First-principles data

Calculations on CoCu3Sn6 [P21/c] with PET-OMat-S (machine-learned potential) (remark: without LO-TO splitting) yield a top zone-centre optical mode of 240 1/cm.

Calculations on RuRh4Al5 [P4/mmm] with PET-MAD-S 1.6 (machine-learned potential) (remark: without LO-TO splitting) yield a top zone-centre optical mode of 398 1/cm.

With PBEsol, we obtain for V2Ni3 [Cmcm] (remark: without LO-TO splitting) a top zone-centre optical mode of 294 1/cm.

Calculations on GaAl2PSb2 [Imm2] with PET-OMAD-S+D3(BJ) (machine-learned potential) (remark: without LO-TO splitting) yield a top zone-centre optical mode of 431 1/cm.